First-principles data

| Crystal | System | Theory | Remark | Zn 2p3/2 core-electron binding energy (CEBE) from the adsorbate-free substrate's vacuum level on a scale anchored to one measured line [eV] |
|---|---|---|---|---|
| hydroxylated wurtzite ZnO(0001), with 5.6 bridging OH per nm² | surface Zn atom (bonded to 4 O, and to O of the adsorbate; 1.1 Å below the adsorbate-free surface's top heavy atom) beside intact adsorbed MoO2Cl2, coverage 0.92 per nm² | r²SCAN ΔSCF on r²SCAN+rVV10 geometries | its lab check passed, but had no case like this; the slab has an unscreened polarization field; partly dissociated, with a bond stretched by over 18%; the slab's own field lowers the top's lines by roughly 0.2 eV against the substrate's; its calibration, in a metal, may not carry over; a bond of the surface opens | 1024.17 |
| non-crystalline InGaZnO4 carrying 6.9 OH per nm² of surface | surface Zn atom (bonded to 4 O; 1.9 Å below the adsorbate-free surface's top heavy atom) beside reacted TaCl5 (split into Cl4Ta (on In and O) and Cl (on Ga)), 0.86 nm⁻² coverage | r²SCAN ΔSCF on r²SCAN+rVV10 geometries | its lab check passed, but had no case like this; one small patch, and a learned potential made the glass; the surface is metastable, as it has a lower form; its calibration, in a metal, may not carry over; other products may be lower | 1026.20 |